DFT results

Q: What does r2SCAN+rVV10 give for a free-standing (110) film of 4 cation layers cut from rutile (P42/mnm) SnO2 (2×1 cell, with 2 NH3 taken up on each face per 43 Å² cell) (remark: not checked against measurements; sensitive to the arrangement of H; the k-mesh can miss a band edge)?
A: The ionisation energy (mean of both faces) is 5.60 eV, the electron affinity (mean of both faces) is 3.38 eV and the calculated band gap (counting any surface states) is 2.2 eV.

Q: What does r2SCAN+rVV10 give for a wurtzite ZnO (10-10) slab model (space group P63mc, 6 cation layers, no substrate) (Ga,N co-doped 2×1 cell, 1 Ga on Zn and 1 N on O per 34 Å² cell, bare, dopants in the outermost cation layer) (remark: not checked against measurements; the k-mesh can miss a band edge)?
A: The ionisation energy (face near the dopants) is 5.59 eV, the ionisation energy (far face) is 5.93 eV, the electron affinity (face near the dopants) is 4.45 eV, the electron affinity (far face) is 4.79 eV and the calculated band gap (counting any surface states) is 1.1 eV.